Compound, Space group, System, Theory, Remark, Result
ReTi2S2Se4, P3m1, -, optB88-vdW, doubtful: it includes the strain energy of another functional's geometry, ΔHf -0.90 eV/atom
Co2Pd2Fe, I4mm, -, hybrid DFT (HSE06), -, magnetic moment 1.54 μB per atom
TiSi3NbC5, P3m1, -0.5% uniaxial strain along [0001], GAM, -, mean atomic volume 11.6 Å^3/atom
ordered MgSn0.5Si0.5N2, "I-4, #82", "+2% strain along [001], no Poisson relaxation", DFT (PBEsol), without LO-TO splitting, highest Γ-point phonon frequency 752 cm-1
SrLaCu2Ge12, I4/mmm, -, DFT (PBEsol), -, mean density of states in a window of roughly ±0.4 eV centred on EF 0.448 states/eV per atom
BaLuAuS2Te, "Cmcm, #63", -, WC, -, theoretical energy gap 0.60 eV
Mg2Ni2Si3, C2/m, -, TM, -, mean density of states in a window of roughly ±0.2 eV centred on EF 0.298 states/eV per atom
TiZrPtS6, "P3m1, #156", -, HSE06+D3(BJ), -, theoretical minimum direct band gap 1.072 eV